| crystal | symmetry | case | functional | remark | result |
|---|---|---|---|---|---|
| rutile GeO2 | P4_2/mnm | Co_Ge center, net spin 1 μB at charge 0 and 0 μB at charge -1 | DD-r²SCAN | a lower electronic state was found; such values missed their lab check | Franck–Condon shift d_FC in charge state 0, from the geometry of charge state -1 0.73 eV; S (q = 0, from the q = -1 geometry) 9.7; effective phonon energy ħΩ in charge state 0, along the 0/-1 configuration coordinate 65 meV; Franck–Condon shift d_FC in charge state -1, from the geometry of charge state 0 0.75 eV; S (q = -1, from the q = 0 geometry) 9.8; effective phonon energy ħΩ in charge state -1, along the 0/-1 configuration coordinate 68 meV |
| monoclinic O2Zr | P2_1/c | Fe_Zr center, net spin 5 μB at charge +1 and 4 μB at charge 0 | HSE06 hybrid DFT | the spin is unsure; from an extrapolated curve; such values missed their lab check | Franck–Condon shift d_FC in charge state +1, from the geometry of charge state 0 1.12 eV; S (q = +1, from the q = 0 geometry) 30 |
| tetragonal rutile O2Sn | - | Bi_Sn center, net spin 0 μB at charge +1 and 1 μB at charge 0 | DD-r²SCAN | from an extrapolated curve; such values missed their lab check | Franck–Condon shift d_FC in charge state 0, from the geometry of charge state +1 1.00 eV; S (q = 0, from the q = +1 geometry) 16 |
| baddeleyite-type HfO2 | - | W_i center, net spin 0 μB at charge +2 and 1 μB at charge +1 | r2SCAN meta-GGA | such values missed their lab check | Franck–Condon shift d_FC in charge state +2, from the geometry of charge state +1 1.23 eV; S (q = +2, from the q = +1 geometry) 48; effective phonon energy ħΩ in charge state +2, along the +2/+1 configuration coordinate 21 meV; Franck–Condon shift d_FC in charge state +1, from the geometry of charge state +2 1.28 eV; S (q = +1, from the q = +2 geometry) 60; effective phonon energy ħΩ in charge state +1, along the +2/+1 configuration coordinate 18 meV |
| β-N4Si3 | - | P_Si-P_Si, net spin 1 μB at charge +1 and 0 μB at charge 0, in a metastable form at charge +1 | HSE06 hybrid DFT | it has rearranged away from the named sites; one charge is never the lowest (negative U); such values missed their lab check | Franck–Condon shift d_FC in charge state +1, from the geometry of charge state 0 1.24 eV; S (q = +1, from the q = 0 geometry) 26; effective phonon energy ħΩ in charge state +1, along the +1/0 configuration coordinate 42 meV; Franck–Condon shift d_FC in charge state 0, from the geometry of charge state +1 1.54 eV; S (q = 0, from the q = +1 geometry) 28; effective phonon energy ħΩ in charge state 0, along the +1/0 configuration coordinate 50 meV |
| α-Al2O3 | R-3c | V_O-Ga_Al, net spin 1 μB at charge -1 and 0 μB at charge -2 | HISS | such values missed their lab check | Franck–Condon shift d_FC in charge state -1, from the geometry of charge state -2 1.59 eV; S (q = -1, from the q = -2 geometry) 45; effective phonon energy ħΩ in charge state -1, along the -1/-2 configuration coordinate 29 meV; Franck–Condon shift d_FC in charge state -2, from the geometry of charge state -1 1.59 eV; S (q = -2, from the q = -1 geometry) 44; effective phonon energy ħΩ in charge state -2, along the -1/-2 configuration coordinate 30 meV |
| anatase O2Ti | I4_1/amd | Co_Ti center, net spin 4 μB at charge -1 and 3 μB at charge -2 | DD-r²SCAN | such values missed their lab check | Franck–Condon shift d_FC in charge state -1, from the geometry of charge state -2 0.87 eV; S (q = -1, from the q = -2 geometry) 14; effective phonon energy ħΩ in charge state -1, along the -1/-2 configuration coordinate 55 meV; Franck–Condon shift d_FC in charge state -2, from the geometry of charge state -1 0.84 eV; S (q = -2, from the q = -1 geometry) 14; effective phonon energy ħΩ in charge state -2, along the -1/-2 configuration coordinate 51 meV |
| wurtzite AlN | P6_3mc | Ag_Al center, net spin 1 μB at charge -1 and 0 μB at charge -2 | DD-r²SCAN | such values missed their lab check | Franck–Condon shift d_FC in charge state -1, from the geometry of charge state -2 0.66 eV; S (q = -1, from the q = -2 geometry) 14; effective phonon energy ħΩ in charge state -1, along the -1/-2 configuration coordinate 37 meV; Franck–Condon shift d_FC in charge state -2, from the geometry of charge state -1 0.70 eV; S (q = -2, from the q = -1 geometry) 16; effective phonon energy ħΩ in charge state -2, along the -1/-2 configuration coordinate 34 meV |
| GaInO4Zn | P2/m | V_Ga-Hf_In, with its cations ordered, on the In site with 6 O neighbours at a mean 2.19 Å, net spin 1 μB at charge -1 and 0 μB at charge -2 | r2SCAN meta-GGA | such values missed their lab check | Franck–Condon shift d_FC in charge state -1, from the geometry of charge state -2 0.43 eV; S (q = -1, from the q = -2 geometry) 12; effective phonon energy ħΩ in charge state -1, along the -1/-2 configuration coordinate 20 meV; Franck–Condon shift d_FC in charge state -2, from the geometry of charge state -1 0.48 eV; S (q = -2, from the q = -1 geometry) 13; effective phonon energy ħΩ in charge state -2, along the -1/-2 configuration coordinate 23 meV |
| α-quartz O2Si | - | V_O-F_O, net spin 0 μB at charge +3 and 1 μB at charge +2, in a metastable form at charge +2 | DD-r²SCAN | one charge is never the lowest (negative U); the pair isn't bound at some charges; an unsure charge correction; from an extrapolated curve; such values missed their lab check | Franck–Condon shift d_FC in charge state +2, from the geometry of charge state +3 4.48 eV |
| ZB InP | - | Ce_In center | r²SCAN+rVV10 with HSE06 band edges | unreliable, as a larger cell changes the relaxation energy greatly; not checked against measurements | d_FC (electron capture, initial charge state +1) 0.22 eV; mean phonon energy ħω for electron capture at q = +1 24 meV |
| 4H-SiC | P63mc | Mg on Si's site next to Mg on Si's site, on the hexagonal site of Si and the quasi-cubic site of Si, net spin 2 μB at charge 0 and 3 μB at charge -1, in a metastable form at charge -1 | HISS | the spin is unsure; may be a broken-symmetry spin state; such values missed their lab check | Franck–Condon shift d_FC in charge state 0, from the geometry of charge state -1 0.43 eV; S (q = 0, from the q = -1 geometry) 6.0; effective phonon energy ħΩ in charge state 0, along the 0/-1 configuration coordinate 64 meV; Franck–Condon shift d_FC in charge state -1, from the geometry of charge state 0 0.45 eV; S (q = -1, from the q = 0 geometry) 6.0; effective phonon energy ħΩ in charge state -1, along the 0/-1 configuration coordinate 68 meV |
| hexagonal La2O3 | - | N_O center, net spin 0 μB at charge +7 and 1 μB at charge +6, in a metastable form at charge +6 | HSE06 hybrid DFT | it has rearranged away from the named sites; one charge is never the lowest (negative U); an unsure charge correction; such values missed their lab check | Franck–Condon shift d_FC in charge state +7, from the geometry of charge state +6 1.16 eV; S (q = +7, from the q = +6 geometry) 61; effective phonon energy ħΩ in charge state +7, along the +7/+6 configuration coordinate 15 meV; Franck–Condon shift d_FC in charge state +6, from the geometry of charge state +7 1.16 eV; S (q = +6, from the q = +7 geometry) 60; effective phonon energy ħΩ in charge state +6, along the +7/+6 configuration coordinate 15 meV |
| wurtzite GaN | P6_3mc | V_Ga-O_N, net spin 2 μB at charge 0 and 1 μB at charge -1 | HSE06 hybrid DFT | the spin is unsure; such values missed their lab check | Franck–Condon shift d_FC in charge state 0, from the geometry of charge state -1 0.50 eV; S (q = 0, from the q = -1 geometry) 12; effective phonon energy ħΩ in charge state 0, along the 0/-1 configuration coordinate 35 meV; Franck–Condon shift d_FC in charge state -1, from the geometry of charge state 0 0.57 eV; S (q = -1, from the q = 0 geometry) 13; effective phonon energy ħΩ in charge state -1, along the 0/-1 configuration coordinate 37 meV |
| C-type O3Y2 | - | Sb_Y center, on the Y site with 6 O neighbours at a mean 2.28 Å, net spin 0 μB at charge +2 and 1 μB at charge +1 | HSE06 hybrid DFT | one charge is never the lowest (negative U); such values missed their lab check | Franck–Condon shift d_FC in charge state +2, from the geometry of charge state +1 1.68 eV; S (q = +2, from the q = +1 geometry) 27; effective phonon energy ħΩ in charge state +2, along the +2/+1 configuration coordinate 60 meV; Franck–Condon shift d_FC in charge state +1, from the geometry of charge state +2 1.27 eV; S (q = +1, from the q = +2 geometry) 24; effective phonon energy ħΩ in charge state +1, along the +2/+1 configuration coordinate 48 meV |
| beta-Ga2O3 | C2/m | H_i-S_O, on the O site with 3 Ga neighbours at a mean 1.91 Å, net spin 0 μB at charge +3 and 1 μB at charge +2 | HISS | a lower electronic state was found; one charge is never the lowest (negative U); the pair isn't bound at some charges; such values missed their lab check | Franck–Condon shift d_FC in charge state +3, from the geometry of charge state +2 3.56 eV |
| B4 ZnO | - | Tc on Zn's site, net spin 2 μB at charge +3 and 1 μB at charge +2 | HISS | the spin is unsure; such values missed their lab check | Franck–Condon shift d_FC in charge state +3, from the geometry of charge state +2 0.93 eV; S (q = +3, from the q = +2 geometry) 22; effective phonon energy ħΩ in charge state +3, along the +3/+2 configuration coordinate 39 meV; Franck–Condon shift d_FC in charge state +2, from the geometry of charge state +3 0.98 eV; S (q = +2, from the q = +3 geometry) 23; effective phonon energy ħΩ in charge state +2, along the +3/+2 configuration coordinate 39 meV |
| periclase (MgO) | - | Hf_Mg center, net spin 0 μB at charge +2 and 1 μB at charge +1 | DD-r²SCAN | such values missed their lab check | Franck–Condon shift d_FC in charge state +2, from the geometry of charge state +1 1.37 eV; S (q = +2, from the q = +1 geometry) 17; effective phonon energy ħΩ in charge state +2, along the +2/+1 configuration coordinate 80 meV; Franck–Condon shift d_FC in charge state +1, from the geometry of charge state +2 1.37 eV; S (q = +1, from the q = +2 geometry) 17; effective phonon energy ħΩ in charge state +1, along the +2/+1 configuration coordinate 78 meV |
| diamond cubic Si | - | Si_i-Bi_Si, net spin 0 μB at charge +1 and 1 μB at charge 0, in a metastable form at charge 0 | HISS | such values missed their lab check | Franck–Condon shift d_FC in charge state +1, from the geometry of charge state 0 0.08 eV; S (q = +1, from the q = 0 geometry) 3.8; effective phonon energy ħΩ in charge state +1, along the +1/0 configuration coordinate 21 meV; Franck–Condon shift d_FC in charge state 0, from the geometry of charge state +1 0.07 eV; S (q = 0, from the q = +1 geometry) 3.6; effective phonon energy ħΩ in charge state 0, along the +1/0 configuration coordinate 20 meV |
| zinc-blende GeSi | - | V_Ge-Ga_Si, an ordered alloy, net spin 0 μB at charge +1 and 1 μB at charge 0 | HISS | the same atoms are lower as another defect; such values missed their lab check | Franck–Condon shift d_FC in charge state +1, from the geometry of charge state 0 0.18 eV; S (q = +1, from the q = 0 geometry) 15; effective phonon energy ħΩ in charge state +1, along the +1/0 configuration coordinate 12 meV; Franck–Condon shift d_FC in charge state 0, from the geometry of charge state +1 0.06 eV; S (q = 0, from the q = +1 geometry) 6.5; effective phonon energy ħΩ in charge state 0, along the +1/0 configuration coordinate 10 meV |
| ZB AsGa | - | Mo_i center, net spin 2 μB at charge +2 and 1 μB at charge +1 | DD-r²SCAN | such values missed their lab check | Franck–Condon shift d_FC in charge state +2, from the geometry of charge state +1 0.15 eV; S (q = +2, from the q = +1 geometry) 11; effective phonon energy ħΩ in charge state +2, along the +2/+1 configuration coordinate 13 meV; Franck–Condon shift d_FC in charge state +1, from the geometry of charge state +2 0.16 eV; S (q = +1, from the q = +2 geometry) 11; effective phonon energy ħΩ in charge state +1, along the +2/+1 configuration coordinate 14 meV |